Simulation summary

We ran PBEsol + Boltzmann transport on MnP-type NiSi(010) + 4.4 Cl/nm² (random deposition, annealed) (mean of 2 samples, 114 Å² surface cell) (remark: the same calculation in r2SCAN missed its lab check on pure metals) and found that its diffuse scattering fraction 1 - p (0 for specular scattering) is 0.724, its resistivity size-effect coefficient per surface, Δρ × t, thick-film limit, average over current directions is 15.74 μΩ cm nm, its Δρ·d per surface, thick-film limit, I ∥ [100] is 12.08 μΩ cm nm and its Δρ·d per surface, thick-film limit, I ∥ [001] is 19.40 μΩ cm nm.

We ran B3LYP-D4/C-PCM on the aqueous cleavage of the Hf-O bond of Hf(OH)3-OAl(OH)2(H2O) (a cluster model of doped or mixed HfO2) by H2O2 (keeping its O-O bond) (3 further explicit waters, etchant at 1 mol/L, a path on which the metal first binds the new group) (remark: this method missed its lab check; the metal has fewer neighbors than in many solids, so may react far more easily than its film; the metal may hold too few waters; ωB97M-V's barriers on metals are below measured ones; forms with a further bridge, which can be much lower, were left out) and found that its ΔG at 25 °C from the lower to the upper of the two points defining the ωB97M-V barrier is 36.8 kJ/mol.

We ran HSE06-D3(BJ)//r2SCAN+rVV10 on the reaction O-[C3H9Si]* + MoCl5 → O-MoCl4* + [C3H9Si]Cl at a full inhibitor layer of (dimethylamino)trimethylsilane (bound by SiMe3(NMe2) + H* → SiC3H9* + C2H7N; 2.7 per nm²), less one molecule per cell, on amorphous WO3, OH coverage 4.1 nm⁻² (native WOx model) (1.46 nm² cell) (remark: not checked against measurements; one patch of a glass that a learned potential made; other bonds change too) and found that its reaction energy to the fully separated products, referenced to the separated reactants is 0.94 eV.

We ran rev-vdW-DF2//r2SCAN+rVV10 on the etch step *HfBr2 + HBr(g) → *HfBr2-Br + H (on 1 O) (HBr splitting its H-Br bond; once the site has reacted with 2 HBr) on clean amorphous HfO2 surface (1.19 nm² cell) (remark: not checked against measurements; one patch of a glass that a learned potential made) and found that its ΔE_ads before reaction (negative if bound) is -0.44 eV.

When the Mo2N(001) slab (β phase, Mo/N termination) with MoOCl3 adsorbed is calculated with detailed balance with unit sticking on r2SCAN+rVV10//rev-vdW-DF2 (remark: the same calculation in rev-vdW-DF2 missed its lab check on binding energies), the lg(k_des/s⁻¹) at T = 200 °C is -43.8, the lg(k_des/s⁻¹) at T = 300 °C is -32.7 and the lg(k_des/s⁻¹) at T = 400 °C is -24.9.

When the reaction Ir(PF3)2* → Ir(PF3)* + PF3* on Si-terminated IrSi(011) (axes b < a < c) is calculated with rev-vdW-DF2 (remark: this method puts whole depositions too far uphill), the energy change of the surface reaction, each species adsorbed on its own is 0.53 eV.

We ran r2SCAN-D4//ωB97X-D3(BJ) on the electron-induced dipolar dissociation of gaseous GaOCl into Cl⁻ and GaO⁺ (remark: not checked against measurements) and found that its thermodynamic threshold energy at 0 K is 10.08 eV.

We ran ωB97M-V//ωB97X-D3(BJ) on the Ir + I⁺ dissociation channel of gas-phase IrI⁺ (remark: not checked against measurements; includes a large, rough spin-orbit shift; the ion may have a lower form) and found that its fragmentation energy at 0 K is 4.25 eV.

We ran rev-vdW-DF2 on the reaction Rh(cyclo[CH2CH2CHCHCH2CHCHCH])(Cp)* → Rh(Cp)* + cyclo[CH2CH2CHCHCH2CHCHCH]* on Rh(211) (remark: this method missed its lab check; the barrier may be far too high, as the path may not begin at the reactant's lowest pose) and found that its ETS − EIS, with the adsorbed reactant as initial state is 0.91 eV.

We ran RPBE on r2SCAN geometries on Si migration by the vacancy mechanism in Ti3SiC2 [P63/mmc] (self-diffusion) (remark: not checked against measurements; activation energies built on it missed their lab check) and found that its Em in the (001) plane is 0.66 eV.

We ran r2SCAN-D4//ωB97X-D3(BJ) on the gas-phase dissociative electron attachment e⁻ + Pt(CO) → Pt⁻ + CO (remark: not checked against measurements; includes a large, rough spin-orbit shift) and found that its thermodynamic threshold energy at 0 K is 1.25 eV.

We ran HSE06 on r2SCAN geometries on β-Ga2O3 (C2/m) with Zr on 2.5% of the Ga sites (9.5×10²⁰ cm⁻³) (periodic array of neutral dopants, site beside 6 O, at the undoped r2SCAN lattice, no spin-orbit coupling) (remark: not checked against measurements) and found that its band velocity at EF normalised to the undoped value after correction for band folding by the dopant array is 1, its Bloch spectral weight of the unfolded band at the Fermi level EF is 97 %, its relative Zr weight in the band's Fermi-surface states is 1.2 % and its contribution of the replaced host atom to the band at the Fermi surface before doping is 1.3 %.

We ran r2SCAN on r2SCAN+rVV10 geometries on an O atom (in ClMoO2; bonded to Mo) of the adsorbed product of the step MoO2Cl2 → MoO2Cl* + Cl* on pristine wurtzite ZnO(10-10) (coverage 0.75 per nm²) (remark: the product may have lower forms; less sure, as electrons probably drifted into a level that the hole pulls down) and found that its Q_Bader of O (final state, incl. core-hole charge) is -0.48 e and its change in adsorbate Bader electron population from the ground state to the core-hole state (overestimates electron transfer) is 0.50.

We ran PBEsol on polar orthorhombic (Pca21) ZrO2 with Ba on 3.12% of the cation sites and compensating vacancies on 1.56% of the O sites ((001) film at -3% biaxial strain, one quasi-random Zr31BaO63 cell, single domain, axis 1 the long one and 3 along the polarization as counted from fluorite) (remark: not checked against measurements; functionals disagree widely) and found that its piezoelectric stress coefficient e33 is -0.66 C/m².

When interfacial Cl in the Ir(111)/Al2O3(0001) coincidence interface (alpha polymorph of Al2O3, Al-terminated) (substituting for Ir 3.9 Å from the interface plane, one solute atom per 0.77 nm², matched at 3:1 surface cells, rotated by 30°, Al2O3 strained by -1.1% and -1.1%) is calculated with r2SCAN (remark: not checked against measurements; an idealized interface, with no sites tried inside the Al2O3; the cell's two interfaces act on each other across the thin layer), the solute segregation energy, referenced to a substitutional site in bulk Ir (negative values favour segregation) is -0.42 eV.

We ran scalar-relativistic PBE0 on the Ni + Os system (two neutral atoms in free space) (lowest electronic state found, relative to the separate atoms) (remark: not checked against measurements; lacks spin-orbit coupling, which matters here) and found that its interatomic potential at 1.6 Å is 4.928 eV, its interatomic potential at 1.8 Å is -0.039 eV and its interatomic potential at 2 Å is -1.627 eV.